MgTe in F-43m, temperature: 300 | r²SCAN | κL along the highest-κ direction at 300 K (r2SCAN, BTE): 18.08 W/m-K | directionally averaged lattice thermal conductivity κl at 300 K for a monoisotopic composition (Peierls–Boltzmann equation, r2SCAN): 19.17 W/m-K | τ_4ph⁻¹/τ_tot⁻¹ for heat-carrying modes (r2SCAN-BTE, T = 300 K): 18.8 % | MFP below which phonons contribute 50% of κ_lat at 300 K (r²SCAN, BTE): 122.4 nm | lattice thermal conductivity κa at 300 K from r2SCAN BTE calculations: 18.08 W/m-K | κL along b at 300 K (r2SCAN, phonon BTE): 18.08 W/m-K
MnP-type PtGe in Pnma, spin-orbit: if heavy | the Boltzmann equation for a metal (on r2SCAN's electron-phonon coupling, with PBEsol's spin-orbit correction) | phonon-limited electrical resistivity at 300 K (r2SCAN, including any spin-orbit correction): 27.57 μΩ·cm | ρel-ph (T = 300 K, lowest-resistivity direction): 23.33 μΩ·cm | ratio of the largest to the smallest principal resistivity: 1.35 | r2SCAN electron mean free path at 300 K, including any spin-orbit correction: 7.5 nm | electron Drude lifetime τD at T = 300 K from r2SCAN, with spin–orbit correction if any: 9.8 fs | r2SCAN square-wire resistivity ρ (w = 8 nm, T = 300 K, any SOC correction included): 42.7 μΩ·cm